Computed values

At the HSE06+SOC level, electrons in rocksalt RbH (Fm-3m) shows a S at carrier concentration 1e+18 cm⁻³ and T = 300 K of -520 μV K⁻¹, a S at carrier concentration 1e+19 cm⁻³ and T = 300 K of -324 μV K⁻¹, a S at carrier concentration 1e+20 cm⁻³ and T = 300 K of -144 μV K⁻¹ and a S at carrier concentration 1e+21 cm⁻³ and T = 300 K of -38 μV K⁻¹.
At the r2SCAN+rVV10 level, rhombohedral CrMo2Se2S4 (R3m) shows a Cr root mean square displacement (1D RMSD) at 0 K of 0.040 Å, a Mo root mean square displacement (1D RMSD) at 0 K of 0.032 Å, a Se root mean square displacement (1D RMSD) at 0 K of 0.040 Å and a S root mean square displacement (1D RMSD) at 0 K of 0.045 Å.